Ag2Ba2F7 (#12)
functional: r2SCAN
effective mass of holes at an angle of 9° to [10−1]: 6.4 m₀
mh* (∥ b): 8.1 m₀
effective mass of holes at 23° to the ab-plane normal: 16 m₀